Simulation summary

LAK ΔSCF on r2SCAN geometries predicts that an In atom (neighbours O at 2.07, 2.12, 2.25, 2.25 and 2.35 Å; nearest metal Ga at 3.24 Å; 3.9 Å from the defect) at an O vacancy (charge +2; the missing O was bonded to 2 In and 1 Ga; nearest metals Ga at 2.0 Å, In at 2.5 Å, In at 3.0 Å, In at 3.2 Å and Ga at 3.4 Å) in indium gallium oxide (amorphous, 3 In per 1 Ga) (remark: not checked against measurements; a learned potential made the glass; includes a lasting rearrangement of the glass; without the cell's charged background, about 0.2 eV higher per unit of positive charge) has a ΔBE(In 3d) relative to the In mean in the defect-free film of 0.52 eV.

r2SCAN ΔSCF predicts that an In atom (with a share of the trapped electrons; neighbours O at 2.07, 2.22, 2.27 and 2.46 Å; nearest metal In at 2.87 Å; 2.97 Å from the defect) at interstitial H (charge -1; as a hydroxyl; nearest metals Zn at 2.5 Å, In at 2.8 Å, In at 3.0 Å, In at 3.1 Å and Zn at 3.2 Å) in amorphous 2:1:2 indium-gallium-zinc oxide (remark: not checked against measurements; a learned potential made the glass; metals trap two of the electrons, and in HSE06 such forms are almost never as stable as charge +1; without the cell's charged background, about 0.2 eV higher per unit of positive charge) has a ΔBE(In 3d) relative to the In mean in the defect-free film of -0.37 eV.

HSE06 ΔSCF on r2SCAN geometries gives an In atom (neighbours O at 2.07, 2.14, 2.19 and 2.24 Å; H at 1.89 Å; nearest metal Zn at 2.99 Å; 1.89 Å from the defect) at an O vacancy holding two H (charge +2; as one H on metal and a hydroxyl; the missing O was bonded to 4 In; nearest metals In at 2.2 Å, In at 2.2 Å, In at 2.5 Å, Zn at 3.0 Å and In at 3.1 Å) in amorphous In-Ga-Zn oxide (In:Ga:Zn = 2:1:3) (remark: not checked against measurements; a learned potential made the glass; includes a lasting rearrangement of the glass; without the cell's charged background, about 0.2 eV higher per unit of positive charge) a ΔBE(In 3d) relative to the In mean in the defect-free film of 0.14 eV.